Computed values

r2SCAN on HSE06 geometries predicts that the Hf_Y–Ge_Y center in cubic Y2O3 (charge -1, spin 1/2, on the Y site with 6 O at a mean 2.28 Å and the Y site with 6 O at a mean 2.28 Å, about C1 symmetry, nucleus: Y with 6 O at 2.27 to 2.33 Å, 3.3 Å from the atom with the most spin) (remark: the isotropic part lacks core polarization) has an isotropic ⁸⁹Y hyperfine coupling a of 0.92 MHz and an axial ⁸⁹Y hyperfine coupling b (A∥ = a + 2b) of -0.76 MHz.